Relaxed structures from a DFT study of Ru at the coincidence interface of Ir(111) with β-Si3N4(0001)

They can include metastable forms and reference structures, such as a clean host or a free molecule. Learned potentials proposed many of the starting structures, and made any amorphous part.

A slab (Ir124N96RuSi72), relaxed in r2SCAN with the first 67 atoms held:
293
Lattice="13.5935 0 0 -6.7967 11.7723 0 0 0 34.08" pbc="T T F"
N 4.512 0.007 15.265
N 11.263 1.143 15.309
N 2.021 1.412 15.267
N 6.974 1.462 15.267
Si 5.238 1.579 15.294
N 4.63 4.959 15.343
N 0.153 5.286 15.309
N 8.916 5.365 15.309
N -2.256 8.92 15.267
N 1.944 9.202 15.343
N 6.962 9.406 15.343
Si -1.286 10.365 15.294
Si -4.009 11.622 15.294
Si -1.24 2.526 15.41
Si 9.57 3.73 15.41
Si -1.59 5.539 15.41
Si 5.612 6.444 15.424
Si 2.74 7.608 15.424
Si 5.184 9.514 15.424
N 11.308 3.931 15.517
N 4.512 7.856 15.495
Si 10.638 0.276 16.682
Si 7.883 1.437 16.733
Si 1.588 2.211 16.733
N 4.718 2.366 16.71
N 2.419 3.825 16.675
Si 4.221 4.007 16.731
Si 1.216 5.178 16.682
Si 8.479 6.34 16.682
N 6.784 6.451 16.665
N 2.16 6.59 16.665
N -4.545 8.058 16.675
Si -2.731 8.146 16.733
Si 7.99 9.528 16.731
Si 1.325 10.032 16.731
N -0.345 10.422 16.71
N 4.593 10.525 16.665
N -4.431 10.778 16.71
N 2.068 11.683 16.675
N -0.155 2.509 16.801
N 9.012 2.798 16.801
N -2.118 6.487 16.801
Ir 4.514 1.592 18.641
Ir 10.074 1.666 18.585
Ir 0.295 3.995 18.585
Ir 9.963 6.134 18.585
Ir -3.658 10.989 18.641
Ir -0.913 10.986 18.641
Ir -0.835 1.588 18.661
Ir 8.554 3.848 18.661
Ir 7.115 6.255 18.73
Ir -0.98 6.359 18.661
Ir 1.825 6.401 18.73
Ir 4.596 10.91 18.73
Ir 11.308 3.931 18.84
Ir 3.032 3.961 18.783
Ir 5.827 3.951 18.783
Ir 8.624 8.521 18.783
Ir 0.473 8.669 18.783
Ir 7.236 10.947 18.783
Ir 1.879 11.084 18.783
Ir 1.815 1.53 18.889
Ir 7.179 1.582 18.889
Ir 4.49 6.31 18.857
Ir 3.184 8.647 18.857
Ir 5.862 8.61 18.857
Ir -2.255 8.682 18.889
N 4.512 0.007 6.501
N 11.309 3.932 6.519
N 4.512 7.855 6.519
N 11.291 1.085 6.722
N 2.058 1.45 6.713
N 6.988 1.411 6.713
N 4.492 5.014 6.718
N 0.189 5.339 6.722
N 8.852 5.37 6.721
N -2.307 8.932 6.713
N 2.061 9.293 6.718
N 6.983 9.26 6.718
Si 2.811 0.054 6.941
Si 5.402 1.457 6.941
Si -1.474 10.283 6.941
Si 12.119 2.436 6.957
Si 9.608 3.977 6.957
Si -1.395 5.381 6.957
Si 5.325 6.362 6.956
Si 2.812 7.898 6.956
Si 5.399 9.306 6.956
N 9.045 0.006 8.084
Si 10.8 0.193 8.062
Si 8.006 1.433 8.055
Si 1.53 2.321 8.055
N 4.71 2.466 8.139
N 2.246 3.933 8.084
Si 4.002 4.121 8.058
Si 1.207 5.36 8.062
Si 8.326 6.241 8.062
N 9.041 7.855 8.084
Si -2.797 8.041 8.055
Si 8.001 9.281 8.058
Si 1.533 10.165 8.058
N -0.255 10.379 8.139
N -4.512 10.721 8.139
N -0.257 2.536 8.156
N 9.086 2.873 8.156
N -2.091 6.386 8.156
N 6.54 6.459 8.157
N 2.288 6.797 8.157
N 4.708 10.311 8.157
N 4.512 0.007 9.529
N 11.334 1.014 9.581
N 1.973 1.447 9.571
N 7.028 1.486 9.571
Si 5.262 1.638 9.603
Si -1.248 2.468 9.625
Si 9.524 3.765 9.625
N 11.309 3.931 9.559
N 4.534 4.943 9.579
N 0.229 5.412 9.581
N 8.77 5.368 9.581
Si -1.536 5.561 9.624
Si 5.549 6.394 9.624
Si 2.728 7.689 9.624
N 4.512 7.855 9.558
N -2.263 8.861 9.571
N 1.979 9.292 9.579
N 7.023 9.331 9.579
Si 5.26 9.484 9.624
Si -1.247 10.314 9.603
Si -4.072 11.614 9.603
N 9.046 0.005 11.026
Si 10.808 0.187 11.015
Si 8.008 1.441 11.005
Si 1.522 2.318 11.005
N -0.251 2.489 11.048
N 4.748 2.501 11.02
N 9.043 2.89 11.048
N 2.247 3.935 11.026
Si 4.01 4.12 11.016
Si 1.208 5.37 11.015
Si 8.316 6.237 11.015
N -2.053 6.414 11.048
N 6.546 6.41 11.047
N 2.243 6.816 11.047
N 9.04 7.854 11.026
Si -2.792 8.035 11.005
Si 7.998 9.288 11.015
Si 1.528 10.158 11.015
N -0.244 10.328 11.02
N 4.746 10.34 11.047
N -4.563 10.738 11.02
N 4.512 0.007 12.428
N 2 1.443 12.444
N 7.012 1.464 12.445
N -2.273 8.886 12.445
N 11.325 1.044 12.459
Si 5.238 1.629 12.451
Si -1.246 2.492 12.494
Si 9.543 3.751 12.494
N 11.309 3.931 12.508
N 4.529 4.974 12.465
N 0.208 5.389 12.459
N 8.8 5.361 12.458
Si -1.558 5.551 12.494
Si 5.557 6.423 12.495
Si 2.749 7.667 12.495
N 4.512 7.856 12.501
N 2.009 9.282 12.465
N 6.999 9.311 12.465
Si 5.23 9.476 12.495
Si -1.244 10.34 12.451
Si -4.053 11.598 12.451
Si 10.815 0.194 13.895
Si 8.011 1.446 13.879
Si 1.517 2.318 13.879
N -0.255 2.484 13.935
N 4.743 2.499 13.879
N 9.04 2.897 13.935
N 2.251 3.941 13.937
Si 4.031 4.121 13.905
Si 1.199 5.372 13.895
Si 8.319 6.228 13.895
N -2.047 6.413 13.935
N 6.559 6.425 13.922
N 2.25 6.797 13.922
N 9.033 7.855 13.936
Si -2.789 8.03 13.879
Si 7.987 9.307 13.905
Si 1.518 10.139 13.905
N -0.243 10.333 13.878
N 4.727 10.344 13.922
N -4.558 10.734 13.878
N 2.252 11.771 13.937
Ir 11.319 0.819 20.841
Ir 0.403 5.486 20.843
Ir 8.613 5.475 20.844
Ir 3.197 0.765 20.949
Ir 0.423 0.786 20.995
Ir 5.829 0.761 20.953
Ir 8.602 0.816 21.022
Ir -0.931 3.138 21.005
Ir 1.763 3.138 21.02
Ir 4.486 3.136 20.956
Ir 9.948 3.147 21.004
Ir 7.238 3.154 20.995
Ir -2.278 5.496 21.003
Ir 3.113 5.493 20.971
Ir 5.867 5.466 20.985
Ir -3.623 7.824 21.019
Ir -0.918 7.839 20.997
Ir 7.252 7.817 20.97
Ir 1.772 7.872 20.983
Ir 4.512 7.851 21.019
Ir -4.984 10.185 20.953
Ir 0.444 10.231 20.958
Ir 3.17 10.241 20.973
Ir 5.899 10.216 20.985
Ir -2.285 10.257 20.954
Ir 1.792 -0.001 23.195
Ir 4.513 0.003 23.212
Ir 7.232 0.006 23.183
Ir 9.96 0.001 23.183
Ir 0.423 2.35 23.202
Ir 3.15 2.352 23.179
Ir 5.871 2.36 23.197
Ir 8.592 2.369 23.205
Ir 11.304 2.351 23.187
Ir -0.917 4.709 23.185
Ir 1.794 4.72 23.189
Ir 4.5 4.707 23.186
Ir 7.222 4.723 23.197
Ir 9.949 4.719 23.185
Ir -2.271 7.06 23.204
Ir 0.449 7.063 23.189
Ir 3.142 7.076 23.194
Ir 5.87 7.053 23.193
Ir 8.583 7.061 23.19
Ir -3.636 9.418 23.178
Ir -0.918 9.42 23.2
Ir 1.795 9.435 23.19
Ir 4.525 9.426 23.195
Ir 7.244 9.413 23.186
Ir 5.869 11.761 23.195
Ir 1.793 1.569 25.413
Ir 4.507 1.569 25.387
Ir 7.228 1.577 25.414
Ir 9.953 1.577 25.39
Ir 12.666 1.57 25.404
Ir 0.429 3.928 25.392
Ir 3.143 3.925 25.393
Ir 5.871 3.929 25.4
Ir 8.591 3.932 25.403
Ir 11.31 3.926 25.402
Ir -0.918 6.281 25.4
Ir 1.788 6.281 25.401
Ir 4.511 6.281 25.402
Ir 7.236 6.278 25.405
Ir 9.955 6.276 25.393
Ir -2.278 8.637 25.414
Ir 0.437 8.643 25.422
Ir 3.154 8.639 25.403
Ir 5.875 8.635 25.402
Ir 8.599 8.629 25.395
Ir -3.637 10.987 25.388
Ir -0.916 10.994 25.411
Ir 1.791 10.996 25.417
Ir 4.513 10.998 25.401
Ir 7.231 10.99 25.398
Ru 0.439 10.203 27.539
Ir 0.437 0.783 27.581
Ir 3.16 0.784 27.575
Ir 5.874 0.786 27.575
Ir 8.588 0.794 27.573
Ir 11.303 0.784 27.574
Ir -0.928 3.145 27.575
Ir 1.789 3.138 27.572
Ir 4.511 3.149 27.56
Ir 7.229 3.14 27.58
Ir 9.958 3.149 27.578
Ir -2.286 5.486 27.577
Ir 0.44 5.498 27.575
Ir 3.153 5.493 27.569
Ir 5.873 5.494 27.576
Ir 8.592 5.501 27.575
Ir -3.634 7.85 27.574
Ir 7.233 7.847 27.569
Ir -0.925 7.856 27.576
Ir 1.791 7.854 27.573
Ir 4.512 7.852 27.577
Ir -5.011 10.205 27.561
Ir -2.281 10.206 27.575
Ir 3.153 10.205 27.567
Ir 5.882 10.209 27.575

A slab (Ir125N96RuSi72), relaxed in r2SCAN with the first 67 atoms held:
294
Lattice="13.5935 0 0 -6.7967 11.7723 0 0 0 34.08" pbc="T T F"
N 4.512 0.007 15.265
N 11.263 1.143 15.309
N 2.021 1.412 15.267
N 6.974 1.462 15.267
Si 5.238 1.579 15.294
N 4.63 4.959 15.343
N 0.153 5.286 15.309
N 8.916 5.365 15.309
N -2.256 8.92 15.267
N 1.944 9.202 15.343
N 6.962 9.406 15.343
Si -1.286 10.365 15.294
Si -4.009 11.622 15.294
Si -1.24 2.526 15.41
Si 9.57 3.73 15.41
Si -1.59 5.539 15.41
Si 5.612 6.444 15.424
Si 2.74 7.608 15.424
Si 5.184 9.514 15.424
N 11.308 3.931 15.517
N 4.512 7.856 15.495
Si 10.638 0.276 16.682
Si 7.883 1.437 16.733
Si 1.588 2.211 16.733
N 4.718 2.366 16.71
N 2.419 3.825 16.675
Si 4.221 4.007 16.731
Si 1.216 5.178 16.682
Si 8.479 6.34 16.682
N 6.784 6.451 16.665
N 2.16 6.59 16.665
N -4.545 8.058 16.675
Si -2.731 8.146 16.733
Si 7.99 9.528 16.731
Si 1.325 10.032 16.731
N -0.345 10.422 16.71
N 4.593 10.525 16.665
N -4.431 10.778 16.71
N 2.068 11.683 16.675
N -0.155 2.509 16.801
N 9.012 2.798 16.801
N -2.118 6.487 16.801
Ir 4.514 1.592 18.641
Ir 10.074 1.666 18.585
Ir 0.295 3.995 18.585
Ir 9.963 6.134 18.585
Ir -3.658 10.989 18.641
Ir -0.913 10.986 18.641
Ir -0.835 1.588 18.661
Ir 8.554 3.848 18.661
Ir 7.115 6.255 18.73
Ir -0.98 6.359 18.661
Ir 1.825 6.401 18.73
Ir 4.596 10.91 18.73
Ir 11.308 3.931 18.84
Ir 3.032 3.961 18.783
Ir 5.827 3.951 18.783
Ir 8.624 8.521 18.783
Ir 0.473 8.669 18.783
Ir 7.236 10.947 18.783
Ir 1.879 11.084 18.783
Ir 1.815 1.53 18.889
Ir 7.179 1.582 18.889
Ir 4.49 6.31 18.857
Ir 3.184 8.647 18.857
Ir 5.862 8.61 18.857
Ir -2.255 8.682 18.889
Ru 7.138 3.571 6.135
N 4.594 0.112 6.495
N 11.179 3.92 6.525
N 4.502 7.832 6.522
N 11.292 1.072 6.709
N 2.081 1.462 6.702
Si 5.372 1.781 6.725
N 4.656 4.926 6.715
N 0.107 5.306 6.745
N -2.307 9.008 6.742
N 6.974 9.24 6.686
N 2.052 9.29 6.711
N 7.055 1.729 6.848
Si 9.366 3.66 6.76
N 8.384 5.088 6.783
Si 2.887 0.093 6.93
Si 5.395 9.294 6.947
Si 12.062 2.461 6.95
Si -1.485 5.322 6.975
Si 5.341 6.366 6.979
Si 2.802 7.897 6.955
Si -1.474 10.368 6.954
Si 1.524 2.327 8.03
N 9.028 7.809 8.012
Si -2.804 8.052 8.042
Si 8.006 9.28 8.018
Si 10.822 0.187 8.056
N -0.274 2.544 8.131
N 2.245 3.952 8.055
Si 4.008 4.115 8.079
Si 1.172 5.353 8.051
Si 8.254 6.207 8.097
N -2.152 6.375 8.149
N 2.289 6.782 8.14
Si 1.53 10.151 8.062
N 4.712 10.299 8.147
N -0.239 10.431 8.14
N -4.5 10.728 8.102
N 2.265 11.749 8.084
Si 8.095 1.419 8.186
N 4.7 2.49 8.172
N 6.507 6.522 8.209
N 9.184 2.786 8.27
N 4.498 -0.001 9.522
N 11.357 1.001 9.578
N 1.961 1.451 9.554
N 7.024 1.453 9.598
Si 5.251 1.626 9.577
Si -1.237 2.469 9.617
Si 9.565 3.755 9.632
N -2.256 3.94 9.582
N 4.516 4.966 9.587
N 0.225 5.43 9.579
N 8.77 5.354 9.578
Si -1.541 5.567 9.623
Si 2.717 7.684 9.623
N 4.494 7.868 9.571
N -2.266 8.859 9.563
N 1.963 9.281 9.577
N 7.032 9.334 9.555
Si 5.265 9.486 9.619
Si -1.254 10.323 9.598
Si -4.084 11.613 9.582
Si 5.522 6.416 9.657
N 9.05 0.005 11.024
Si 10.817 0.186 11.014
Si 8.013 1.446 11.031
Si 1.521 2.316 10.997
N -0.247 2.488 11.046
N 4.753 2.497 11.012
N 2.244 3.934 11.017
Si 4.008 4.114 11.017
Si 1.206 5.37 11.012
Si 8.317 6.234 11.016
N -2.055 6.418 11.049
N 2.24 6.814 11.046
N 9.038 7.853 11.006
Si -2.791 8.036 11.001
Si 7.998 9.291 11.002
Si 1.523 10.158 11.015
N -0.249 10.325 11.017
N 4.752 10.338 11.043
N -4.569 10.741 11.008
N 9.051 2.894 11.068
N 6.545 6.414 11.058
N 4.511 0.007 12.424
N 2.002 1.444 12.439
Si 5.236 1.63 12.447
N -2.277 8.888 12.442
Si -1.246 10.34 12.449
Si -4.053 11.598 12.443
N 11.329 1.043 12.457
N 7.011 1.465 12.457
Si -1.243 2.494 12.492
Si 9.546 3.752 12.503
N 11.311 3.933 12.515
N 4.529 4.971 12.466
N 0.208 5.389 12.457
N 8.802 5.364 12.46
Si -1.558 5.551 12.494
Si 5.556 6.42 12.505
Si 2.748 7.666 12.495
N 4.511 7.853 12.503
N 2.007 9.282 12.462
N 7 9.309 12.456
Si 5.232 9.474 12.493
Si 10.817 0.194 13.894
Si 8.013 1.447 13.885
Si 1.517 2.316 13.876
N -0.254 2.483 13.934
N 4.742 2.497 13.878
N 9.041 2.898 13.942
N 2.251 3.94 13.934
Si 4.03 4.118 13.906
Si 1.198 5.371 13.894
Si 8.32 6.23 13.896
N -2.046 6.415 13.935
N 6.56 6.425 13.926
N 2.249 6.797 13.921
N 9.032 7.857 13.932
Si -2.789 8.031 13.878
Si 7.986 9.309 13.901
Si 1.518 10.139 13.905
N -0.244 10.332 13.877
N 4.729 10.343 13.919
N -4.559 10.736 13.874
N 2.253 11.771 13.936
Ir 11.317 0.819 20.843
Ir 0.403 5.488 20.844
Ir 8.612 5.475 20.844
Ir 0.422 0.787 20.996
Ir 3.198 0.764 20.951
Ir 5.828 0.762 20.952
Ir 8.602 0.817 21.022
Ir -0.931 3.138 21.004
Ir 1.762 3.138 21.02
Ir 4.485 3.136 20.956
Ir 9.948 3.147 21.004
Ir 7.237 3.155 20.995
Ir -2.279 5.496 21.004
Ir 3.112 5.493 20.971
Ir 5.866 5.467 20.985
Ir -3.624 7.824 21.019
Ir -0.919 7.839 20.997
Ir 7.251 7.818 20.971
Ir 1.772 7.871 20.983
Ir 4.512 7.851 21.02
Ir -4.985 10.185 20.954
Ir 0.443 10.232 20.955
Ir 3.17 10.242 20.972
Ir 5.899 10.217 20.985
Ir -2.286 10.257 20.953
Ir 1.79 0 23.196
Ir 4.512 0.004 23.216
Ir 7.23 0.009 23.179
Ir 9.955 -0.001 23.189
Ir 0.422 2.351 23.202
Ir 3.148 2.354 23.18
Ir 5.869 2.363 23.197
Ir 8.59 2.372 23.204
Ir 11.303 2.352 23.187
Ir -0.918 4.71 23.184
Ir 1.793 4.722 23.189
Ir 4.499 4.708 23.186
Ir 7.221 4.724 23.196
Ir 9.948 4.72 23.185
Ir -2.273 7.06 23.204
Ir 0.449 7.069 23.196
Ir 3.142 7.076 23.193
Ir 5.869 7.054 23.193
Ir 8.582 7.062 23.19
Ir -3.639 9.419 23.178
Ir -0.921 9.421 23.196
Ir 1.795 9.436 23.186
Ir 4.525 9.426 23.194
Ir 7.242 9.414 23.186
Ir 5.867 11.762 23.195
Ir 1.791 1.57 25.413
Ir 4.505 1.572 25.39
Ir 7.227 1.579 25.413
Ir 9.952 1.581 25.392
Ir 12.665 1.572 25.403
Ir 0.427 3.929 25.391
Ir 3.142 3.927 25.394
Ir 5.87 3.931 25.4
Ir 8.589 3.933 25.403
Ir 11.308 3.928 25.403
Ir -0.921 6.281 25.403
Ir 1.788 6.282 25.404
Ir 4.51 6.283 25.403
Ir 7.235 6.279 25.404
Ir 9.952 6.278 25.393
Ir -2.28 8.638 25.413
Ir 0.435 8.637 25.401
Ir 3.153 8.64 25.401
Ir 5.874 8.636 25.402
Ir 8.597 8.63 25.395
Ir -3.639 10.988 25.391
Ir -0.925 10.999 25.39
Ir 1.797 11.002 25.395
Ir 4.513 10.998 25.404
Ir 7.229 10.991 25.4
Ir 0.436 0.785 27.582
Ir 3.155 0.787 27.575
Ir 5.869 0.787 27.576
Ir 8.59 0.795 27.575
Ir 11.304 0.787 27.575
Ir -0.93 3.146 27.576
Ir 1.787 3.139 27.573
Ir 4.512 3.146 27.56
Ir 7.227 3.144 27.579
Ir 9.953 3.147 27.577
Ir -2.285 5.492 27.577
Ir 0.438 5.495 27.576
Ir 3.149 5.499 27.569
Ir 5.87 5.494 27.576
Ir 8.59 5.502 27.576
Ir 7.231 7.848 27.569
Ir -3.638 7.85 27.573
Ir -0.927 7.855 27.579
Ir 1.789 7.852 27.575
Ir 4.512 7.853 27.576
Ir -5.007 10.206 27.56
Ir -2.285 10.21 27.578
Ir 0.437 10.205 27.56
Ir 3.154 10.209 27.569
Ir 5.875 10.21 27.575

A slab (Ir125N96RuSi72, net moment 2 μB), relaxed in r2SCAN with the first 67 atoms held:
294
Lattice="13.5935 0 0 -6.7967 11.7723 0 0 0 34.08" pbc="T T F"
N 4.512 0.007 15.265
N 11.263 1.143 15.309
N 2.021 1.412 15.267
N 6.974 1.462 15.267
Si 5.238 1.579 15.294
N 4.63 4.959 15.343
N 0.153 5.286 15.309
N 8.916 5.365 15.309
N -2.256 8.92 15.267
N 1.944 9.202 15.343
N 6.962 9.406 15.343
Si -1.286 10.365 15.294
Si -4.009 11.622 15.294
Si -1.24 2.526 15.41
Si 9.57 3.73 15.41
Si -1.59 5.539 15.41
Si 5.612 6.444 15.424
Si 2.74 7.608 15.424
Si 5.184 9.514 15.424
N 11.308 3.931 15.517
N 4.512 7.856 15.495
Si 10.638 0.276 16.682
Si 7.883 1.437 16.733
Si 1.588 2.211 16.733
N 4.718 2.366 16.71
N 2.419 3.825 16.675
Si 4.221 4.007 16.731
Si 1.216 5.178 16.682
Si 8.479 6.34 16.682
N 6.784 6.451 16.665
N 2.16 6.59 16.665
N -4.545 8.058 16.675
Si -2.731 8.146 16.733
Si 7.99 9.528 16.731
Si 1.325 10.032 16.731
N -0.345 10.422 16.71
N 4.593 10.525 16.665
N -4.431 10.778 16.71
N 2.068 11.683 16.675
N -0.155 2.509 16.801
N 9.012 2.798 16.801
N -2.118 6.487 16.801
Ir 4.514 1.592 18.641
Ir 10.074 1.666 18.585
Ir 0.295 3.995 18.585
Ir 9.963 6.134 18.585
Ir -3.658 10.989 18.641
Ir -0.913 10.986 18.641
Ir -0.835 1.588 18.661
Ir 8.554 3.848 18.661
Ir 7.115 6.255 18.73
Ir -0.98 6.359 18.661
Ir 1.825 6.401 18.73
Ir 4.596 10.91 18.73
Ir 11.308 3.931 18.84
Ir 3.032 3.961 18.783
Ir 5.827 3.951 18.783
Ir 8.624 8.521 18.783
Ir 0.473 8.669 18.783
Ir 7.236 10.947 18.783
Ir 1.879 11.084 18.783
Ir 1.815 1.53 18.889
Ir 7.179 1.582 18.889
Ir 4.49 6.31 18.857
Ir 3.184 8.647 18.857
Ir 5.862 8.61 18.857
Ir -2.255 8.682 18.889
Ru 7.077 3.588 6.175
N 4.573 0.09 6.489
N 11.19 3.922 6.517
N 4.503 7.833 6.524
N 11.284 1.079 6.715
N 2.071 1.46 6.698
Si 5.367 1.729 6.734
N 4.699 4.916 6.72
N 0.113 5.309 6.743
N -2.301 8.995 6.736
N 6.975 9.242 6.692
N 2.054 9.294 6.713
N 7.044 1.615 6.806
Si 9.384 3.726 6.766
N 8.486 5.164 6.768
Si 2.871 0.088 6.928
Si 12.065 2.462 6.951
Si -1.479 5.331 6.97
Si 5.348 6.373 6.987
Si 2.802 7.9 6.957
Si 5.396 9.297 6.951
Si -1.476 10.358 6.953
Si 1.525 2.327 8.029
N 2.253 3.952 8.047
N 9.034 7.83 8.031
Si -2.8 8.055 8.045
Si 8.007 9.285 8.027
Si 10.815 0.189 8.06
N -0.272 2.546 8.132
Si 4.02 4.104 8.076
Si 1.177 5.352 8.05
Si 8.278 6.227 8.091
N 2.294 6.78 8.14
Si 1.528 10.155 8.063
N 4.711 10.302 8.15
N -0.243 10.424 8.141
N -4.504 10.731 8.107
N 2.262 11.752 8.093
Si 8.067 1.414 8.161
N 4.698 2.474 8.172
N 9.133 2.816 8.247
N -2.148 6.377 8.15
N 6.521 6.524 8.209
N -2.3 11.769 9.526
N 11.35 1.006 9.579
N 1.961 1.452 9.554
N 7.02 1.451 9.597
Si 5.249 1.622 9.582
Si -1.24 2.47 9.617
Si 9.551 3.76 9.628
N -2.265 3.936 9.573
N 4.525 4.962 9.583
N 0.225 5.425 9.577
N 8.775 5.364 9.579
Si -1.544 5.565 9.621
Si 2.719 7.684 9.624
N 4.497 7.866 9.569
N -2.262 8.859 9.566
N 1.964 9.281 9.577
N 7.029 9.337 9.56
Si 5.264 9.488 9.622
Si -1.252 10.321 9.6
Si -4.083 11.614 9.585
Si 5.531 6.415 9.657
N 9.049 0.004 11.027
Si 10.813 0.187 11.015
Si 8.01 1.444 11.026
Si 1.521 2.317 10.996
N -0.248 2.489 11.045
N 4.752 2.496 11.015
N 2.245 3.935 11.014
Si 4.01 4.114 11.016
Si 1.206 5.369 11.011
Si 8.32 6.237 11.017
N -2.054 6.416 11.048
N 2.241 6.813 11.046
N 9.039 7.856 11.011
Si -2.79 8.036 11.002
Si 7.998 9.292 11.005
Si 1.524 10.158 11.016
N -0.247 10.325 11.019
N 4.75 10.339 11.044
N -4.569 10.743 11.009
N 9.047 2.895 11.063
N 6.547 6.415 11.06
N 4.511 0.007 12.426
N 2.001 1.444 12.438
Si 5.237 1.63 12.448
N -2.276 8.887 12.442
Si -4.053 11.598 12.444
N 11.328 1.043 12.458
N 7.011 1.465 12.456
Si -1.244 2.494 12.491
Si 9.544 3.752 12.5
N 11.31 3.933 12.512
N 4.529 4.971 12.465
N 0.208 5.389 12.456
N 8.802 5.365 12.46
Si -1.558 5.551 12.493
Si 5.556 6.421 12.505
Si 2.748 7.666 12.495
N 4.511 7.854 12.502
N 2.007 9.281 12.463
N 7 9.31 12.458
Si 5.231 9.475 12.494
Si -1.246 10.34 12.45
Si 10.816 0.194 13.894
Si 8.013 1.447 13.884
Si 1.517 2.317 13.876
N -0.254 2.484 13.934
N 4.742 2.498 13.879
N 9.041 2.898 13.94
N 2.251 3.94 13.933
Si 4.031 4.118 13.906
Si 1.198 5.371 13.893
Si 8.32 6.23 13.896
N -2.046 6.414 13.935
N 6.56 6.425 13.926
N 2.249 6.797 13.921
N 9.032 7.857 13.933
Si -2.789 8.031 13.878
Si 7.986 9.309 13.902
Si 1.518 10.139 13.905
N -0.243 10.332 13.877
N 4.728 10.343 13.92
N -4.559 10.736 13.874
N 2.253 11.771 13.937
Ir 11.317 0.819 20.843
Ir 0.403 5.488 20.844
Ir 8.612 5.475 20.844
Ir 0.422 0.787 20.996
Ir 3.198 0.764 20.951
Ir 5.829 0.762 20.952
Ir 8.602 0.817 21.022
Ir -0.931 3.138 21.004
Ir 1.762 3.138 21.019
Ir 4.485 3.136 20.956
Ir 9.948 3.147 21.004
Ir 7.238 3.155 20.995
Ir -2.279 5.496 21.004
Ir 3.112 5.493 20.971
Ir 5.866 5.467 20.984
Ir -3.624 7.824 21.019
Ir -0.919 7.839 20.997
Ir 7.252 7.818 20.971
Ir 1.772 7.871 20.983
Ir 4.512 7.851 21.02
Ir -4.985 10.185 20.954
Ir 0.443 10.232 20.955
Ir 3.17 10.242 20.972
Ir 5.899 10.217 20.985
Ir -2.286 10.257 20.953
Ir 1.79 0 23.196
Ir 4.512 0.003 23.216
Ir 7.23 0.009 23.179
Ir 9.955 -0.001 23.189
Ir 0.422 2.351 23.202
Ir 3.149 2.354 23.18
Ir 5.869 2.363 23.197
Ir 8.591 2.372 23.204
Ir 11.303 2.352 23.187
Ir -0.918 4.71 23.184
Ir 1.793 4.722 23.189
Ir 4.499 4.707 23.186
Ir 7.221 4.724 23.196
Ir 9.948 4.72 23.185
Ir -2.273 7.059 23.203
Ir 0.449 7.069 23.196
Ir 3.142 7.075 23.193
Ir 5.87 7.054 23.193
Ir 8.582 7.062 23.19
Ir -3.638 9.418 23.178
Ir -0.92 9.421 23.196
Ir 1.795 9.436 23.186
Ir 4.526 9.426 23.194
Ir 7.243 9.414 23.186
Ir 5.867 11.762 23.195
Ir 1.791 1.57 25.412
Ir 4.506 1.572 25.39
Ir 7.227 1.578 25.413
Ir 9.952 1.58 25.392
Ir 12.665 1.572 25.403
Ir 0.427 3.929 25.391
Ir 3.143 3.927 25.394
Ir 5.871 3.93 25.4
Ir 8.589 3.933 25.403
Ir 11.309 3.928 25.403
Ir -0.921 6.281 25.403
Ir 1.788 6.282 25.404
Ir 4.51 6.282 25.403
Ir 7.235 6.279 25.404
Ir 9.953 6.277 25.393
Ir -2.279 8.638 25.412
Ir 0.435 8.637 25.401
Ir 3.154 8.639 25.401
Ir 5.874 8.636 25.402
Ir 8.597 8.629 25.395
Ir -3.639 10.988 25.39
Ir -0.924 10.999 25.39
Ir 1.797 11.002 25.395
Ir 4.514 10.998 25.404
Ir 7.23 10.991 25.4
Ir 0.436 0.785 27.582
Ir 3.156 0.786 27.575
Ir 5.869 0.786 27.576
Ir 8.59 0.795 27.574
Ir 11.304 0.787 27.575
Ir -0.929 3.146 27.576
Ir 1.787 3.139 27.573
Ir 4.513 3.146 27.56
Ir 7.228 3.143 27.579
Ir 9.953 3.146 27.577
Ir -2.284 5.491 27.577
Ir 0.438 5.495 27.576
Ir 3.149 5.498 27.569
Ir 5.871 5.494 27.576
Ir 8.591 5.501 27.576
Ir -3.638 7.85 27.573
Ir 7.231 7.848 27.569
Ir -0.926 7.855 27.579
Ir 1.79 7.852 27.575
Ir 4.512 7.852 27.576
Ir -5.007 10.206 27.56
Ir -2.285 10.209 27.577
Ir 0.437 10.205 27.56
Ir 3.155 10.209 27.569
Ir 5.876 10.21 27.575
